DFT results

Calculations on trigonal Ag2NpBr6 (space group No. 162) with r2SCAN+rVV10 yield an E_coh of 3.35 eV/atom and a calculated density of 5.86 g/cm3.